DFT results

We ran DFT-r2SCAN on Zr₂MoIr in P4/mmm, No. 123 and found that its Zr–Ir nearest-neighbor distance is 2.86 angstrom and its Zr–Mo nearest-neighbor distance is 2.86 angstrom.
When ZnTa2(P2O7)3 in P21/c is calculated with DFT-r2SCAN, the m_e* along b is 4.0 m₀, the effective electron mass at 10° to the ab-plane normal is 10 m₀ and the electron effective mass m_e* at 10° from a is 45 m₀.
When HfFe₄Au in F4̄3m, No. 216 is calculated with DFT-r2SCAN, the absorptive part of the interband relative permittivity at 0.5 eV is 51, the absorptive part of the interband relative permittivity at 0.75 eV is 79, the absorptive part of the interband relative permittivity at 1 eV is 54, the absorptive part of the interband relative permittivity at 1.25 eV is 33, the absorptive part of the interband relative permittivity at 1.5 eV is 36 and the absorptive part of the interband relative permittivity at 2 eV is 25.
We ran DFT-r2SCAN on VFe2Pd in P4/mmm and found that its CIE 1976 lightness is 83, its CIE 1976 a* coordinate is 1, its CIELAB b* (+ yellow, − blue) is -5 and its metric chroma C*_ab is 5.
We ran DFT-r2SCAN on C₁₀H₈N₆Se₂Zn in Cmce, No. 64 and found that its r2SCAN band gap without spin-orbit coupling is 2.24 eV.
We ran DFT-r2SCAN on MgV4Ru5 in P4/mmm and found that its net magnetization is 0.15 Bohr magnetons per atom.
When orthorhombic Ca₃Mn₂O₇ in Cmc2₁, No. 36 is calculated with r2SCAN+U, the hole effective mass along the b axis is 7.1 m₀, the hole effective mass along [001] is 7.4 m₀ and the hole effective mass along a is 8.7 m₀.
When KCa2YBr8 in P2/m is calculated with r2SCAN + spin-orbit coupling, the energy separation of the spin-split valence bands is 0.00 meV, the VB spin-splitting coefficient α is 0.00 eV Å, the spin-orbit-induced spin splitting in the conduction band is 0.00 meV and the conduction-band spin-splitting coefficient α is 0.00 eV Å.
When Ho₂CuGe₄O₁₂ in P1̄, No. 2 is calculated with DFT-r2SCAN, the 44 component of the elastic stiffness tensor in Voigt notation is 45.7 GPa, the 55 component of the elastic stiffness tensor in Voigt notation is 57.8 GPa, the 66 component of the elastic stiffness tensor in Voigt notation is 49.2 GPa, the 14 component of the elastic stiffness tensor in Voigt notation is -10.9 GPa, the 15 component of the elastic stiffness tensor in Voigt notation is -2.7 GPa and the 16 component of the elastic stiffness tensor in Voigt notation is -15.2 GPa.
We ran DFT-r2SCAN on Ca₂ZnAl in Amm2, No. 38 and found that its modulus of elasticity in shear is 21.6 GPa, its elastic modulus is 53.6 GPa, its Poisson coefficient is 0.24, its ρ is 2.68 g/cc, its bulk modulus −V(∂P/∂V) is 31.8 GPa and its A^U is 1.9.
When MgZn4S5 in P3m1 is calculated with DFT-r2SCAN, the m_e* (DOS) is 0.21 m₀, the electron effective density of states (Nc) at 300 K is 2.5e+18 cm^-3, the energy of the next conduction band above the lowest one is 0.17 eV, the hole effective mass m_h* is 1.4 m₀, the effective hole mass for density of states calculations is 1.8 m₀ and the VB effective density of states at 300 K is 6.2e+19 cm^-3.
We ran r2SCAN+rVV10 on Ca2RhAl in R3m and found that its absorptive part of the interband relative permittivity at 0.5 eV is 80, its absorptive part of the interband relative permittivity at 0.75 eV is 19, its absorptive part of the interband relative permittivity at 1 eV is 7.7, its absorptive part of the interband relative permittivity at 1.25 eV is 6.5, its absorptive part of the interband relative permittivity at 1.5 eV is 11 and its absorptive part of the interband relative permittivity at 2 eV is 8.2.
We ran r2SCAN+rVV10 on CsTl₂YI₆ in R3, No. 146 and found that its E_above_hull is 65 meV/atom, its E_coh per atom is 3.11 eV atom⁻¹, its ρ is 4.80 g/cc and its heat of formation with spin-orbit effects included is -1.212 eV atom⁻¹.
We ran DFT-r2SCAN on AgCuF₃ in P1̄, No. 2 and found that its B_0 is 74 GPa.
We ran DFT-r2SCAN on RbMnAtO₆ in P312, No. 149 and found that its effective mass of conduction electrons within the a–b plane is 1.2 m₀ and its electron effective mass along [001] is 5.5 m₀.
When Pb(O₂)Br₂ in C2/m, No. 12 is calculated with r2SCAN+rVV10, the atomic volume is 28.9 Å3/atom.